formula & symmetry & functional & density of states within about 0.4 eV of the Fermi energy [states/eV per atom] \\
\hline
Nb3CN2 & Cmc21, No. 36 & r2SCAN & 0.336 \\